Simulation summary

Task: estimate the r2SCAN result for Mn2CuSb3 [P-4m2].
Answer: sizes of spin moments (with spin-orbit coupling, Mn) 3.73 μB

Task: estimate the r2SCAN result for SnWO4 [Cmmm].
Answer: sizes of spin moments (with spin-orbit coupling, W) 0.26 μB

Task: estimate the r²SCAN+U+rVV10 result for Co₂SbBr₈ [C2/m].
Answer: sizes of spin moments (with spin-orbit coupling, Co) 2.56 μB

Q: What does r2SCAN give for PaHgF₆ [Fm-3m]?
A: The sizes of spin moments (with spin-orbit coupling, Hg) is 0.34 μB and the net spin moment (with spin-orbit coupling) is 1.00 μB per formula unit.

Q: What does r²SCAN+rVV10 give for K2FeGeTe4 [I-42m]?
A: The sizes of spin moments (with spin-orbit coupling, Fe) is 3.42 μB and the net spin moment (with spin-orbit coupling) is 3.99 μB per formula unit.

Q: What does r2SCAN give for Np₂BaNa₂O₇ [I4/mmm]?
A: The sizes of spin moments (with spin-orbit coupling, Np) is 1.61 μB.

Task: estimate the r2SCAN result for CrTa₄Si₃ [I4/mcm].
Answer: sizes of spin moments (with spin-orbit coupling, Cr) 2.33 μB

Q: What does r2SCAN give for Zn₉Hf₂Sc [R-3m]?
A: The sizes of spin moments (with spin-orbit coupling, Sc) is 0.17 μB, the sizes of spin moments (with spin-orbit coupling, Hf) is 0.40 μB and the net spin moment (with spin-orbit coupling) is 1.70 μB per formula unit.

Q: What does r2SCAN give for IrPtSr₂O₆ [C2/m]?
A: The sizes of spin moments (with spin-orbit coupling, Ir) is 0.88 μB.

Q: What does r²SCAN+U give for VSnTl₂F₆ [Pmmn]?
A: The sizes of spin moments (with spin-orbit coupling, V) is 2.22 μB and the net spin moment (with spin-orbit coupling) is 3.00 μB per formula unit.

Q: What does r²SCAN+rVV10 give for UHICl [R3m]?
A: The sizes of spin moments (with spin-orbit coupling, U) is 2.21 μB.

Q: What does r2SCAN give for AmBi₂O₄I [P4/mmm]?
A: The sizes of spin moments (with spin-orbit coupling, Am) is 5.33 μB.

Task: estimate the r2SCAN result for Ta2MoCr [P4/mmm].
Answer: sizes of spin moments (with spin-orbit coupling, Ta) 0.16 μB and sizes of spin moments (with spin-orbit coupling, Cr) 1.09 μB

Q: What does r2SCAN give for CuFe₄Hf [F-43m]?
A: The sizes of spin moments (with spin-orbit coupling, Hf) is 0.49 μB, the sizes of spin moments (with spin-orbit coupling, Fe) is 2.57 μB and the net spin moment (with spin-orbit coupling) is 9.10 μB per formula unit.

Task: estimate the r²SCAN+rVV10 result for CrCuCsTeSe₂ [P2₁/m].
Answer: sizes of spin moments (with spin-orbit coupling, Cr) 2.87 μB and net spin moment (with spin-orbit coupling) 2.71 μB per formula unit

Task: estimate the r2SCAN result for Zn₂CoHf [Pmmn].
Answer: sizes of spin moments (with spin-orbit coupling, Co) 1.19 μB

Task: estimate the r²SCAN+U result for TaCrCuO₆ [P4₂nm].
Answer: sizes of spin moments (with spin-orbit coupling, Cu) 0.97 μB and sizes of spin moments (with spin-orbit coupling, Cr) 1.65 μB

Q: What does r2SCAN give for Al₂IrCo₂FeMn₂ [P-4m2]?
A: The sizes of spin moments (with spin-orbit coupling, Mn) is 3.18 μB, the sizes of spin moments (with spin-orbit coupling, Fe) is 1.87 μB, the sizes of spin moments (with spin-orbit coupling, Co) is 1.36 μB, the sizes of spin moments (with spin-orbit coupling, Ir) is 0.20 μB and the net spin moment (with spin-orbit coupling) is 7.03 μB per formula unit.

Task: estimate the r2SCAN result for Ga₅Co₂Hf₄ [P2/m].
Answer: sizes of spin moments (with spin-orbit coupling, Co) 0.83 μB

Task: estimate the r2SCAN result for Pt₅Ni₆Mn [Cmmm].
Answer: sizes of spin moments (with spin-orbit coupling, Mn) 3.79 μB, sizes of spin moments (with spin-orbit coupling, Ni) 0.90 μB, sizes of spin moments (with spin-orbit coupling, Pt) 0.30 μB and net spin moment (with spin-orbit coupling) 10.29 μB per formula unit

Q: What does r2SCAN give for PuO₂H [P2₁/m]?
A: The sizes of spin moments (with spin-orbit coupling, Pu) is 4.20 μB.

Task: estimate the r2SCAN result for GaIrRuCr [F-43m].
Answer: sizes of spin moments (with spin-orbit coupling, Cr) 2.35 μB

Q: What does r²SCAN+rVV10 give for gadolinium sesquitelluride [Pnma]?
A: The sizes of spin moments (with spin-orbit coupling, Gd) is 7.04 μB.

Task: estimate the r²SCAN+rVV10 result for PuScBa₂S₆ [P2₁/c].
Answer: sizes of spin moments (with spin-orbit coupling, Pu) 3.18 μB

Task: estimate the r2SCAN result for MgPdCm2O6 [P21/c].
Answer: sizes of spin moments (with spin-orbit coupling, Cm) 6.19 μB

Q: What does r2SCAN give for Ir₂Rh₃Ni₄ [C2/m]?
A: The sizes of spin moments (with spin-orbit coupling, Ir) is 0.30 μB and the net spin moment (with spin-orbit coupling) is 5.91 μB per formula unit.

Task: estimate the r²SCAN+U result for CrInPbF₆ [P-31c].
Answer: sizes of spin moments (with spin-orbit coupling, Cr) 2.42 μB and net spin moment (with spin-orbit coupling) 3.00 μB per formula unit

Q: What does r2SCAN give for Sn₄RhNi₃La₂ [P-4m2]?
A: The sizes of spin moments (with spin-orbit coupling, Rh) is 0.31 μB and the net spin moment (with spin-orbit coupling) is 0.91 μB per formula unit.

Task: estimate the r2SCAN result for Co₃MnSb₁₂ [R-3].
Answer: sizes of spin moments (with spin-orbit coupling, Mn) 3.06 μB, sizes of spin moments (with spin-orbit coupling, Co) 0.30 μB and net spin moment (with spin-orbit coupling) 2.05 μB per formula unit

Q: What does r2SCAN give for ZnPt₆Co [P4/mmm]?
A: The sizes of spin moments (with spin-orbit coupling, Co) is 2.34 μB and the net spin moment (with spin-orbit coupling) is 3.34 μB per formula unit.

Q: What does r2SCAN give for Zn₆Pt₂Mn [C2/m]?
A: The sizes of spin moments (with spin-orbit coupling, Mn) is 3.98 μB, the sizes of spin moments (with spin-orbit coupling, Pt) is 0.15 μB and the net spin moment (with spin-orbit coupling) is 4.41 μB per formula unit.

Task: estimate the r2SCAN result for Pt₂Rh [P-3m1].
Answer: sizes of spin moments (with spin-orbit coupling, Rh) 0.88 μB and sizes of spin moments (with spin-orbit coupling, Pt) 0.20 μB